DFT results

With transition-state theory on r²SCAN+rVV10, we obtain for the reaction Ru(tmm)(CO)3 → Ru(tmm)(CO)2* + CO (Ru(tmm)(CO)3 = tricarbonyl(trimethylenemethane)ruthenium) at a full inhibitor layer of trimethoxy(phenyl)silane (bound by SiPh(OMe)3 + H* → SiC8H11O2* + CH4O; 2.1 per nm²), less one molecule per cell, on non-crystalline SiO2 with 4.1 surface OH groups per square nanometer (1.45 nm² surface unit cell, gas-phase pressure of 10 Pa) (remark: not checked against measurements; an unconfirmed saddle; one patch of a glass that a learned potential made; the reference layer relaxed to a lower form; the slab has a lower form; with estimated vibrations) a log10(net TOF / s⁻¹) at 150 °C, without competing reactions of -14.6, a log10(net TOF / s⁻¹) at 250 °C, without competing reactions of -12.1 and a log10(net TOF / s⁻¹) at 350 °C, without competing reactions of -10.4. With transition-state theory on ωB97M-V//r²SCAN+rVV10, we obtain for the reaction [CH3O3S]* + Hf(NMe2)4 → NMe2* + [CH3O3S]Hf(NMe2)3 (Hf(NMe2)4 = tetrakis(dimethylamido)hafnium) at a full inhibitor layer of methanesulfonic acid (bound by MeSO3H + NH2* → CH3SO3* + NH3; 3.4 per nm²), less one molecule per cell, on amorphous Si3N4, surface groups: 4.3 NH2/nm² + 4.3 NH/nm² (1.16 nm² surface unit cell, gas-phase pressure of 10 Pa) (remark: not checked against measurements; an unconfirmed saddle; its edge-sharing tetrahedra may be unusually reactive; one patch of a glass that a learned potential made; the separated products may be too high; the slab has a lower form; with estimated vibrations) a log10(net TOF / s⁻¹) at 150 °C, without competing reactions of -14.1, a log10(net TOF / s⁻¹) at 250 °C, without competing reactions of -12.9 and a log10(net TOF / s⁻¹) at 350 °C, without competing reactions of -12.1. With transition-state theory on r²SCAN+rVV10, we obtain for the reaction O-[C4H12NSi]* + WF6 → O-WF5* + [C4H12NSi]F at a full inhibitor layer of bis(dimethylamino)dimethylsilane (bound by SiMe2(NMe2)2 + H* → SiC4H12N* + C2H7N; 1.8 per nm²), less one molecule per cell, on amorphous Al2O3 with 7.2 OH per nm² (1.11 nm² cell, gas at 10 Pa) (remark: not checked against measurements; an unconfirmed saddle; one patch of a glass that a learned potential made; other bonds change too; the slab has a lower form; with estimated vibrations) a log10(net TOF / s⁻¹) at 250 °C, without competing reactions of 1.2, a log10(net TOF / s⁻¹) at 400 °C, without competing reactions of 0.6 and a log10(net TOF / s⁻¹) at 550 °C, without competing reactions of 0.3. Calculations on the reaction SiMe2Cl2 → SiC2H6* + Cl* + Cl* (SiMe2Cl2 = dichlorodimethylsilane) on Ru(0001) (clean surface) (1.01 nm² surface unit cell, gas-phase pressure of 10 Pa) with transition-state theory on rev-vdW-DF2//r²SCAN+rVV10 (remark: this method missed its lab check on sticking probabilities; with estimated vibrations) yield a log10(net TOF / s⁻¹) at 150 °C, without competing reactions of 1.8, a log10(net TOF / s⁻¹) at 250 °C, without competing reactions of 1.5, a log10(net TOF / s⁻¹) at 350 °C, without competing reactions of 1.3 and a log10(net TOF / s⁻¹) at 450 °C, without competing reactions of 1.1. Calculations on the reaction OctPO3H2 → C8H18O3P* + H* (by C-H scission; OctPO3H2 = octylphosphonic acid) on W(110) (clean surface) (1.48 nm² surface unit cell, gas-phase pressure of 10 Pa) with transition-state theory on optB88-vdW//r²SCAN+rVV10 (remark: r2SCAN+rVV10 missed its lab check on sticking probabilities; assumes that the H is carried off; crowded by its periodic images; with estimated vibrations) yield a log10(net TOF / s⁻¹) at 150 °C, without competing reactions of 3.8, a log10(net TOF / s⁻¹) at 250 °C, without competing reactions of 4.2, a log10(net TOF / s⁻¹) at 350 °C, without competing reactions of 4.2 and a log10(net TOF / s⁻¹) at 450 °C, without competing reactions of 4.1. With transition-state theory on rev-vdW-DF2//r²SCAN+rVV10, we obtain for the reaction Hf(NMe2)4 → HfC8H24N4(H)* (in which the surface's O-H bond parts, with what it took from the surface in brackets; Hf(NMe2)4 = tetrakis(dimethylamido)hafnium) at a full inhibitor layer of bis(dimethylamino)dimethylsilane (bound by SiMe2(NMe2)2 + H* → SiC4H12N* + C2H7N; 1.7 per nm²), less one molecule per cell, on non-crystalline HfO2 with 6.7 surface OH groups per square nanometer (1.19 nm² surface unit cell, gas-phase pressure of 10 Pa) (remark: not checked against measurements; one patch of a glass that a learned potential made; other bonds change too; the product can fall back, so it assumes a further step that takes 1 s; with estimated vibrations) a log10(net TOF / s⁻¹) at 150 °C, without competing reactions of 4.1, a log10(net TOF / s⁻¹) at 250 °C, without competing reactions of 3.2 and a log10(net TOF / s⁻¹) at 350 °C, without competing reactions of -0.5.